According to DFT (r2SCAN), the (100) surface of TiSbTe (space group Immm) (11.1 Å film) has a DOS within ~0.2 eV of EF of 0.455 states/eV per atom.

According to DFT (r2SCAN), a (100) slab of GaAuNi2 (about 9 Å thick (on the ordered crystal's own axes), with Pd for the outermost Ni) has a DOS within ~0.2 eV of EF of 0.465 states/eV per atom.

According to DFT (PBEsol), the (0001) facet of rhombohedral Pd3Pt2Y (space group R-3m) (14.0 Å film) has a DOS within ~0.2 eV of EF of 0.887 states/eV per atom.

At the DFT (LDA) level, the (100) facet of tetragonal AlCr (space group P4/nmm) (11.9 Å film) shows a DOS within ~0.2 eV of EF of 0.691 states/eV per atom.

According to r²SCAN+SOC, the (10-10) facet of AlTa2C MAX phase (5.3 Å film) (remark: doubtful) has a DOS within ~0.2 eV of EF of 0.439 states/eV per atom.

According to DFT (PBEsol), a (10-10) film of RuCoCu (about 9 Å thick, with Pt for the outermost Cu) has a DOS within ~0.2 eV of EF of 1.266 states/eV per atom, a degree of spin polarisation around EF of -1.56 % and a maximum site-projected spin moment of 1.708 Bohr magnetons.

At the DFT (PBEsol) level, the (100) surface of RhSn4 (space group P4/nbm) (12.6 Å film) shows a DOS within ~0.2 eV of EF of 0.535 states/eV per atom.

At the MGGAC level, a two-dimensional (2D) nanosheet of tetragonal Cu2Ca3O4Br2 (space group I4/mmm) (2 layers) shows a DOS within ~0.2 eV of EF of 0.142 states/eV per atom.

At the DFT (PBEsol) level, monoclinic AgPd6Mn2 (space group C2/m) (remark: not the ground state) shows a DOS within ~0.2 eV of EF of 0.657 states/eV per atom, a degree of spin polarisation around EF of 2.42 %, a polycrystalline shear modulus in the Voigt-Reuss-Hill approximation of 59.42 GPa, a Hill-averaged Young's modulus of 159.6 GPa, a maximum site-projected spin moment of 3.988 Bohr magnetons and a Poisson's ratio νH in the Hill approximation of 0.343.

According to r²SCAN+SOC, the (11-20) surface of HfCuZn (space group P-6m2) (6.4 Å film) has a DOS within ~0.2 eV of EF of 0.831 states/eV per atom.

According to DFT (r2SCAN), the (001) facet of tetragonal AuBa2O4 (space group I4/mmm) (12.9 Å film) has a DOS within ~0.2 eV of EF of 0.083 states/eV per atom.

At the r²SCAN+SOC level, the (11-20) facet of trigonal BiSnIn (space group P3m1) (3.4 Å film) (remark: doubtful) shows a DOS within ~0.2 eV of EF of 0.514 states/eV per atom.

At the DFT (PBEsol) level, a (0001) slab of CuAg3 (about 9 Å thick) shows a DOS within ~0.2 eV of EF of 0.227 states/eV per atom.

According to hybrid DFT (HSE06), tetragonal Al4CuNiRu2 (space group I4mm) has a DOS within ~0.2 eV of EF of 0.203 states/eV per atom.

According to DFT (PBEsol), the (110) surface of Ti5Ru4Cu (space group P4/m) (14.4 Å film) has a DOS within ~0.2 eV of EF of 0.744 states/eV per atom.

According to HISS, the (001) facet of cubic Bi2Ni (space group Pa-3) (9.7 Å film) has a DOS within ~0.2 eV of EF of 0.398 states/eV per atom.

According to DFT (PBEsol), the (100) surface of CoPTe (space group Pmn21) (9.0 Å film) has a DOS within ~0.2 eV of EF of 0.591 states/eV per atom.

According to DFT (PBEsol), the (100) facet of tetragonal CuAgCaSi2 (space group I-4m2) (8.2 Å film) has a DOS within ~0.2 eV of EF of 0.350 states/eV per atom.

At the r²SCAN-L level, monoclinic IrV9 (space group C2/m) shows a DOS within ~0.2 eV of EF of 1.173 states/eV per atom.

According to DFT (r2SCAN), the (110) facet of tetragonal Ni4HfMg3 (space group P4/mmm) (6.5 Å film) (remark: doubtful) has a DOS within ~0.2 eV of EF of 0.477 states/eV per atom.

According to HSEsol, the (010) facet of monoclinic W3Ta4 (space group Cm) (8.0 Å film) has a DOS within ~0.2 eV of EF of 0.597 states/eV per atom.

According to DFT (r2SCAN), the (110) surface of La2PdGa (space group P4/mmm) (12.9 Å film) has a DOS within ~0.2 eV of EF of 0.727 states/eV per atom.

According to DFT (r2SCAN), the (111) facet of cubic Rh6Ca2B (space group Fm-3m) (9.3 Å film) has a DOS within ~0.2 eV of EF of 0.670 states/eV per atom.

At the DFT (PBEsol) level, tetragonal ZnRuZr2 (space group P4/mmm) shows a DOS within ~0.2 eV of EF of 0.503 states/eV per atom, a polycrystalline shear modulus in the Voigt-Reuss-Hill approximation of 55.64 GPa, a Hill-averaged Young's modulus of 148.5 GPa, an elastic stiffness coefficient c11 of 235.8 GPa, an elastic stiffness coefficient c12 of 113.6 GPa and an elastic stiffness coefficient c13 of 118.8 GPa.

According to r²SCAN+SOC, the (001) facet of orthorhombic W2VSi6 (space group C222) (6.4 Å film) has a DOS within ~0.2 eV of EF of 0.514 states/eV per atom.

According to hybrid DFT (HSE06), a (100) slab of InNi2Lu2 (about 7 Å thick, with Y for the outermost Lu) has a DOS within ~0.2 eV of EF of 0.499 states/eV per atom.

According to DFT (r2SCAN), the (110) facet of tetragonal In2ZnZr3 (space group P4/mmm) (8.7 Å film) has a DOS within ~0.2 eV of EF of 0.952 states/eV per atom.

At the r²SCAN+SOC level, the (11-20) surface of V3Mo2 (space group R-3m) (6.3 Å film) shows a DOS within ~0.2 eV of EF of 1.257 states/eV per atom.

According to DFT (PBEsol), the (11-20) facet of hexagonal WTaCN (space group P-6m2) (4.4 Å film) has a DOS within ~0.2 eV of EF of 0.751 states/eV per atom.

At the DFT (r2SCAN) level, the (10-11) surface of LaY4Al2 (space group R-3m) (13.5 Å film) shows a DOS within ~0.2 eV of EF of 1.280 states/eV per atom.

According to DFT (r2SCAN), the (010) facet of orthorhombic HfScGe4 (space group Amm2) (5.7 Å film) (remark: doubtful: the cells may differ in a second way, such as a distortion that only some of them made, so their differences needn't come from the stated change) has a DOS within ~0.2 eV of EF of 0.689 states/eV per atom.

At the r²SCAN+SOC level, the (100) facet of orthorhombic MoTa3 (space group Pmma) (4.6 Å film) shows a DOS within ~0.2 eV of EF of 1.238 states/eV per atom.